Co2(SeO3)F2 (Pnma, No. 62) (absolute temperature 600 K) was studied in r2SCAN+U, where its lattice thermal conductivity within one 100 nm grain (a) equals 2.1 W/(m K), its lattice thermal conductivity within one 100 nm grain (b) equals 3.0 W/(m K) and its lattice thermal conductivity within one 100 nm grain (c) equals 1.8 W/(m K).

the strontium silver phosphide SrAgP (P63/mmc, No. 194) (absolute temperature 300 K) was studied in r2SCAN, where its lattice thermal conductivity within one 100 nm grain (a) equals 3.2 W/(m K), its lattice thermal conductivity within one 100 nm grain (b) equals 3.2 W/(m K) and its lattice thermal conductivity within one 100 nm grain (c) equals 2.5 W/(m K).

CoAs2O4 (P42/m) (at 300 K) was studied in r2SCAN+U, where its lattice thermal conductivity within one 100 nm grain (a) equals 2.8 W/(m K), its lattice thermal conductivity within one 100 nm grain (b) equals 2.8 W/(m K) and its lattice thermal conductivity within one 100 nm grain (c) equals 5.2 W/(m K).

Within r2SCAN, Ga2Al2GeO8 (C2/m) (at 300 K) is found to have a lattice thermal conductivity within one 100 nm grain (a) of 4.7 W/(m K), a lattice thermal conductivity within one 100 nm grain (b) of 16 W/(m K) and a lattice thermal conductivity within one 100 nm grain (c) of 6.6 W/(m K).

the copper tin phosphide Cu4SnP10 (R3m, No. 160) (absolute temperature 600 K) was studied in r2SCAN, where its lattice thermal conductivity within one 100 nm grain (a) equals 1.1 W/(m K), its lattice thermal conductivity within one 100 nm grain (b) equals 1.1 W/(m K) and its lattice thermal conductivity within one 100 nm grain (c) equals 1.2 W/(m K).

the iridium antimonide IrSb2 (P21/c, No. 14) (absolute temperature 600 K) was studied in r2SCAN, where its lattice thermal conductivity within one 100 nm grain (a) equals 5.0 W/(m K), its lattice thermal conductivity within one 100 nm grain (b) equals 5.8 W/(m K) and its lattice thermal conductivity within one 100 nm grain (c) equals 5.5 W/(m K).

Within r2SCAN, the copper manganese vanadium sulfide CuMnVS4 (Imma, No. 74) (absolute temperature 300 K) (remark: metallic, and in good metals electrons carry most of the heat; the lattice part leaves out scattering by electrons, so may be too high) is found to have a lattice thermal conductivity within one 100 nm grain (a) of 3.0 W/(m K), a lattice thermal conductivity within one 100 nm grain (b) of 3.3 W/(m K) and a lattice thermal conductivity within one 100 nm grain (c) of 3.5 W/(m K).

Within r2SCAN, MgScCrS4 (Imma) (at 600 K) is found to have a lattice thermal conductivity within one 100 nm grain (a) of 3.9 W/(m K), a lattice thermal conductivity within one 100 nm grain (b) of 3.8 W/(m K) and a lattice thermal conductivity within one 100 nm grain (c) of 3.4 W/(m K).

NbP2S6 (P1, No. 1) (absolute temperature 600 K) was studied in r2SCAN+rVV10, where its lattice thermal conductivity within one 100 nm grain (a) equals 1.9 W/(m K), its lattice thermal conductivity within one 100 nm grain (b) equals 1.9 W/(m K) and its lattice thermal conductivity within one 100 nm grain (c) equals 0.85 W/(m K).

the yttrium cobalt chromium oxide Y4CoCr3O12 (P-1, No. 2) (absolute temperature 300 K) was studied in r2SCAN+U, where its lattice thermal conductivity within one 100 nm grain (a) equals 5.7 W/(m K), its lattice thermal conductivity within one 100 nm grain (b) equals 5.7 W/(m K) and its lattice thermal conductivity within one 100 nm grain (c) equals 6.0 W/(m K).

the silver copper oxide Ag2Cu2O3 (I41/amd, No. 141) (absolute temperature 300 K) was studied in r2SCAN, where its lattice thermal conductivity within one 100 nm grain (a) equals 5.0 W/(m K), its lattice thermal conductivity within one 100 nm grain (b) equals 5.0 W/(m K) and its lattice thermal conductivity within one 100 nm grain (c) equals 3.5 W/(m K).

Within r2SCAN, Ca2MgPtO6 (P21/c) (at 300 K) is found to have a lattice thermal conductivity within one 100 nm grain (a) of 3.6 W/(m K), a lattice thermal conductivity within one 100 nm grain (b) of 3.6 W/(m K) and a lattice thermal conductivity within one 100 nm grain (c) of 4.0 W/(m K).